Computed values

PbZr0.5Ti0.5O3(001) thin-film capacitor (polar tetragonal P4mm phase) with TiN(001) electrodes at zero bias (short circuit), 17 cation planes thick, ending in (Zr,Ti)O2, ordered alloy, rock-salt TiN strained to fit the film, abrupt single-domain model by r2SCAN+rVV10 (remark: not checked against measurements) => minor principal strain imposed on the electrode to fit the film (positive in tension) -5.5 %, principal strain ε_max of the electrode constrained to the film lattice (negative if compressive) -5.5 %
molybdenum hemicarbide (Mo2C) (Pbcn, No. 60), S(i) migration, S on the C site with that C atom displaced, slowest direction, along [010] by PBEsol + harmonic transition-state theory on rescaled r2SCAN geometries and vibrations (remark: not checked against measurements; the lowest interstitial has a host atom off its site, which may take a high barrier to reach; in the undisturbed crystal it would dissolve less, bind to vacancies more strongly and perhaps move faster; one saddle of the network is mostly a move of host atoms, with an assumed prefactor; most of the impurity would be trapped at vacancies, so a measured diffusivity would be lower; reaching this path from the most stable site may cost more) => log₁₀ D (D in m²/s) at 100 °C -43.2, log₁₀ D (D in m²/s) at 400 °C -27.1, log₁₀ D (D in m²/s) at 800 °C -19.6, apparent activation energy of the diffusion coefficient at 400 °C 2.68 eV, log10 of the diffusion pre-exponential factor D_0 (m²/s) at 400 °C -7.0
Ga2O3 in the amorphous state, H atom (neighbours Ga at 1.70 Å (which has 4 O), Ga at 1.71 Å (2 O); nearest O at 2.37 and 2.58 Å) at an O vacancy holding one H (charge 0; as H on metal; the missing O was bonded to 3 Ga; nearest metals Ga at 1.9 Å, Ga at 2.2 Å, Ga at 2.3 Å, Ga at 3.0 Å and Ga at 3.5 Å) by r²SCAN (remark: not checked against measurements; a learned potential made the glass; this form is never the stable one in HSE06) => A_iso(¹H) 101 MHz, ¹H hyperfine coupling tensor principal component (smallest in magnitude) 96.0 MHz, ¹H hyperfine coupling tensor principal component (intermediate in magnitude) 98.0 MHz, ¹H A-tensor principal value (largest by absolute value) 110 MHz
hydroxylated α-Al2O3(0001) with 15.3 bridging OH per nm², recoil ejection of Al from the surface, Al atom 1.76 Å below the topmost atom, with 6 Al-O bonds to the surface, recoil along the outward surface normal, 1.37 nm² cell, 0 K by r²SCAN (remark: not checked against measurements) => unrelaxed removal energy of neutral Al (all atoms fixed) 17.38 eV
atomic fluorine occupying a subsurface interstice of cobalt/silicon-terminated CoSi2(110), least strongly bound atom of the F adlayer (9.9 nm⁻², 8 per cell), lowest-energy site at a depth of up to 2.15 Å, other adatoms remaining on the surface by RPBE on rescaled rev-vdW-DF2 geometries (remark: the same calculation in rev-vdW-DF2 missed its lab check on pure metals; the layer reconstructs the surface, and other reconstructions may be lower; reference state: metastable, as a structure with a displaced host atom lies lower) => energy relative to the F adatom 3.24 eV
monoclinic ZrO2 (P21/c), Si on Zr's site next to Ti on Zr's site, charge -1, spin 1/2, about C1 symmetry, nucleus: Zr with 7 O at 2.06 to 2.29 Å, 3.34 Å from the atom with the most spin by r2SCAN on HSE06 geometries (remark: not checked against measurements) => e²qQ/h (⁹¹Zr) -21.8 MHz
aqueous [Ir(C3H2O4)(H2O)4]⁺, octahedral, singlet, ligand bound by 2 carboxyl O; ligand, in any protonation state: malonate by B3LYP-D4/C-PCM with no outer waters => Ir–O(carboxyl) bond length 2.011 Å, shortest Ir–OH2 bond length 2.066 Å, longest Ir–water bond distance 2.098 Å
heavily Tl-doped Si3Ge (P-4m2) with 1.04% substitution on the Si sublattice (3.8×10²⁰ cm⁻³), long-range-ordered alloy, q = 0 dopant with periodic images, nearest neighbors 2 Si and 2 Ge, r2SCAN lattice of the undoped host, site point group mm2, no SOC by r²SCAN (remark: not checked against measurements; another form is close in energy, and other methods may prefer it) => energy of the lowest VBM-derived level in the doped crystal relative to the undoped VBM -0.413 eV, spectral weight in the lowest-energy level arising from valence band edge splitting 8 %, change in energy with doping of the next-to-lowest level arising from valence band edge splitting -0.320 eV, share of the valence-band-edge spectral weight in the second-lowest split level 14 %, energy shift with doping of the third-lowest level split from the valence band edge 0.124 eV, share of spectral weight in the third-lowest sublevel of the split VBM 41 %
indium gallium zinc oxide (InGaZnO4) (P2/m, No. 10), N–vacancy complex (N(O)–V(Zn)), cation-ordered cell, site O (3 In + 1 Zn, mean distance 2.12 Å), after capturing an electron site O (2 Ga + 2 Zn, mean distance 1.99 Å), total moment 0 μB for q = +3 and 1 μB for q = +2 by HSE06 (remark: it has rearranged away from the named sites; the same atoms are lower as another defect; from an extrapolated curve; such values missed their lab check) => Franck–Condon relaxation energy in charge state +2 after a vertical transition from charge state +3 1.53 eV, Huang–Rhys factor S for relaxation in charge state +2 from the geometry of charge state +3 40
nickel (Ni) (Fm-3m, No. 225), Ni-site Si impurity at the edge dislocation (b = 1/2⟨110⟩), 1/2⟨110⟩(111) slip system, dislocation line along ⟨112⟩, one defect every 8.7 Å along the dislocation by RPBE (remark: the same calculation in r2SCAN missed its lab check) => binding energy to the dislocation (positive = attractive) 0.20 eV
amorphous Ta2O5 with 4.7 OH per nm², N atom (in C6H18N3Zr; bonded to 2 C and Zr; accepting an H bond from O; one of 3 alike) of the adsorbed product of the step O-H* + Zr(NMe2)4 → O-Zr(NMe2)3* + HNMe2, coverage 0.79 per nm² by r2SCAN+rVV10 (remark: one small patch, and a learned potential made the glass; the surface is metastable, as it has a lower form; the product may have lower forms) => minimum N–C bond length 1.44 Å, longest N–C bond length 1.45 Å, N–Zr bond length 2.05 Å, H···A distance as acceptor A in O–H···A 2.39 Å, z coordinate relative to the highest non-hydrogen atom of the slab without adsorbate 0.6 Å
Si pseudomorphically strained on Si0.75Ge0.25(001), Si atom (bonded to 4 Si at 2.36 to 2.37 Å; 4.1 Å from the defect's centre; 0.7 Å into the Si from the interface) at interstitial H (charge +1; 1.3 Å into the Si from the interface) in a stack by r2SCAN ΔSCF on HSE06 geometries (remark: atoms' shifts narrowly missed their lab check; one small model of the interface; the frozen core made Si's shifts 12% too large in test molecules; includes this model's interface dipole) => Si 2p core-level shift relative to the mean binding energy inside defect-free Si0.75Ge0.25 0.29 eV
B1 magnesium monoxide, Ti–vacancy complex (Ti(Mg)–V(Mg)), charge -1, spin 1/2, about Cs symmetry, nucleus: Ti with 6 O at 1.95 to 2.17 Å, part of the defect and with the most spin by HSE06 (remark: not checked against measurements) => ⁴⁷Ti quadrupolar coupling constant 36.5 MHz, η 0.23
a-SiO2/1L-MoS2 heterostructure, Si atom (bonded to 3 O at 1.59 to 1.60 Å and 1 S at 2.33 Å; 2.6 Å from the defect's centre; 1.4 Å into the amorphous SiO2 from the interface) at an O vacancy (charge +2; 1.8 Å into the amorphous SiO2 from the interface) in a stack by HSE06 on HSE06+D3(BJ) geometries (remark: one small model of the interface; includes a wider rearrangement of the stack) => net charge on Si from ground-state IAO population analysis 1.68 e
SiO2/GaN system (polar GaN orientations), Si atom (bonded to 3 O at 1.62 to 1.65 Å and 1 Ga at 2.49 Å; 2.9 Å from the defect's centre; 1.7 Å into the amorphous SiO2 from the interface at the Ga face (0001) of GaN) at an O vacancy with added H (charge -1; 0.9 Å into the amorphous SiO2 from the interface at the Ga face (0001) of GaN) in a stack by HSE06 (remark: one small model of the interface; atoms move off their sites) => net charge on Si from ground-state IAO population analysis 1.44 e
wurtzite AlN (P63mc), Ti on Al's site, charge -1, 2 unpaired electrons, no free-carrier scattering, 1e20 defects/cm³ by PBEsol (partly with r2SCAN force constants) + T-matrix and Boltzmann transport (remark: the same calculation in r2SCAN missed its lab check on dopants that give free carriers; the defect's scattering is probably a little low; leaves out scattering by the defect's spin or reorientation) => 300 K lattice thermal conductivity k_⊥c 149 W/m-K, lattice thermal conductivity along the c axis at 300 K 134 W/m-K